DFT results

diffusion of the pair of substitutional S and a vacancy on Co sites along the Σ11 (113)[1-10] symmetric tilt grain boundary in fluorite CoSi2 by r²SCAN (remark: not checked against measurements; not relaxed in its magnetic state) -> segregation energy relative to the same defect in bulk CoSi2 (negative = favourable) -2.53 eV